Calculated properties

[DFT (PBEsol)] Fe5Ni in Cmmm, P = 7.5 GPa: N(E) within ~0.2 eV of E_F = 1.136 states/eV per atom, spin polarization ratio near the Fermi energy = -22.89 %, highest spin moment of any atom = 2.502 μ_B